Calculated properties

Q: What does PBEsol on rescaled r2SCAN geometries give for Br trapped at a vacancy of W in WN (space group Pm-3m) (remark: not checked against measurements; the lowest interstitial has a host atom off its site, which may take a high barrier to reach; in the undisturbed crystal it would dissolve less, bind to vacancies much more strongly and perhaps move faster; the small cell strains the interstitial, raising its energy)?
A: The log10 of the vacancy concentration per host atom required to trap 50% of the Br at 100 °C is -60.5, the log10 of the vacancy concentration per host atom required to trap 50% of the Br at 400 °C is -33.6 and the log10 of the vacancy concentration per host atom required to trap 50% of the Br at 800 °C is -21.1.